DFT results

- Sr₂P (space group I4₁/amd, no. 141): HSE calculated band-gap energy 0.0 eV
- GaAl₂InBAs₅ (space group Cm, no. 8), +3% (001) biaxial strain, out-of-plane dimension fixed: GGA-PBEsol calculated lowest direct bandgap 0.439 eV
- Sn₂CdSe₂Te (space group P3m1, no. 156), (0001)-plane biaxial strain: -3%: HISS+SOC calculated band-gap energy 0.0 eV
- Pd₂YGe₂ (space group I4/mmm, no. 139): GGA-PBEsol volume 18 Å^3/atom
- InCaSiH (space group P3m1, no. 156): rSCAN volume 20 Å^3/atom
- YB₂ (space group C2/m, no. 12), constrained to the YC₂ lattice: HSE calculated band-gap energy 0.0 eV; vs lab value: unstrained YB2 (phase not stated): band gap = 0 eV (metallic, no gap)
- Y6Al5InO18 (space group Cm): r²SCAN one-third of the trace of the high-frequency dielectric tensor 3.623, zero-frequency electronic refractive index (directional average) 1.903
- Al₂Cu₂SeSTe₂ (space group C2, no. 5): MACE-MPA-0+D3(BJ) (machine-learned potential) B0 63 GPa
- AgLi₃KNBr₂ (space group R3m, no. 160): r²SCAN volume 20 Å^3/atom
- CuAgCs₂Te₂ (space group Amm2, no. 38): HSE12s volume 37 Å^3/atom
- W5S6Se4 (space group Cm): HSE06+D3(BJ) (remark: doubtful) electron band mass 0.53 m_0
- Al₄GeO₈ (space group C2/m, no. 12): r²SCAN (remark: without LO-TO splitting) top zone-centre optical mode 910 cm⁻¹